According to SCAN+rVV10, ordered Sr0.5Ca1.5As (Immm, No. 71) has a ΔE_mix vs. I4/mmm Sr2As and I4/mmm Ca2As of 60.12 meV/atom.